DFT results

PdHg2 (Fm-3m) / r²SCAN / magnetic moment 0.00 μB per atom
LiCu2VSe4 (P-42m) / r²SCAN / calculated band gap 0.89 eV